Simulation summary

According to r2SCAN meta-GGA, Ag1 Mg1 Pd1 Sr1 (space group #160) has a K0 of 43 GPa.

According to r2SCAN meta-GGA, Pd2PtBi4 (space group R-3m) has an absorptive part of the interband relative permittivity at 3 eV of 10 and an absorptive part of the interband relative permittivity at 5 eV of 6.8.

At the r2SCAN meta-GGA level, Ni5 S4 (space group #121) shows a bare intraband plasma frequency ħω_p of 3.27 eV, a minimum unscreened plasma energy over polarizations of 3.00 eV, a first (lowest) plasmon energy of 3.87 eV, a transparency bandwidth above the plasmon resonance of 0.52 eV, a plasmonic FOM (−Re ε/Im ε) at 633 nm of 0.58 and a solar absorptance at zero transmittance of 34 %.

According to r2SCAN meta-GGA, Ca2 S4 Sc1 Y1 (space group #10) has a nearest-neighbour bond length d(Sc–S) of 2.68 angstrom, a nearest-neighbour bond length d(Y–S) of 2.74 angstrom and a nearest-neighbour bond length d(Ca–S) of 2.77 angstrom.

According to r2SCAN+rVV10, Ba5 Bi2 Si1 (space group #62) has an electron band mass of 0.81 m_e.

According to r2SCAN+rVV10, C3H16F7N (space group #173) has a F 2p PDOS per atom integrated over occupied states of 5.6 and a DOS-weighted average of E − E_VBM over occupied F 2p states of -1.64 eV.

At the r2SCAN meta-GGA level, Cd1 Ge2 Sm2 (space group #127) shows a dNN(Ge–Ge) of 2.50 angstrom, a nearest-neighbour bond length d(Cd–Ge) of 2.95 angstrom and a nearest-neighbour bond length d(Sm–Ge) of 3.00 angstrom.

According to r2SCAN meta-GGA, Ba1 In2 Sn2 (space group #139) has a g(EF) of 0.31 per eV per atom.

According to r2SCAN meta-GGA, Sc4Pd2Cu3 (space group C2/m) has a volume of 17 Å^3/atom.

At the HSE06 hybrid DFT level, Nb4H3Se2S6 (space group P-6m2) shows a calculated Eg (direct) of 0.33 eV.

According to HSE06 hybrid DFT, N1 Nb2 O5 Y1 (space group #1) has a calculated Eg (direct) of 3.89 eV and a calculated fundamental gap including spin–orbit effects of 3.88 eV.

According to r2SCAN+rVV10, Au1 Gd1 Sr1 Te3 (space group #63) has an energy above the ground-state hull of 4 meV per atom, a cohesion energy of 4.30 eV atom⁻¹, a density of 7.50 g/cm3 and a ΔEf with SOC of -1.367 eV atom⁻¹.

At the r2SCAN meta-GGA level, Hf1 Nb1 Ti1 (space group #164) shows a volume of 19 Å^3/atom.

At the r2SCAN+rVV10 level, Bi1 In3 Sn1 (space group #11) shows a nearest-neighbour bond length d(In–Sn) of 2.96 angstrom, a dNN(In–In) of 3.00 angstrom and a nearest-neighbour bond length d(In–Bi) of 3.10 angstrom.

According to r2SCAN+U+rVV10, nickel perrhenate (space group #12) has an electron effective mass m* along a direction tilted 15° from the reciprocal axis a* of 1.7 m_e, an effective electron mass in the b direction of 11 m_e and an effective mass of electrons at an angle of 15° to the crystallographic c axis of 17 m_e.

According to r2SCAN meta-GGA, Cu2 Ni4 Sc1 (space group #139) has a L* value of 83, a CIELAB a* of 0.00, a CIELAB b* (+ yellow, − blue) of 4 and a chroma in the CIE L*a*b* colour space of 4.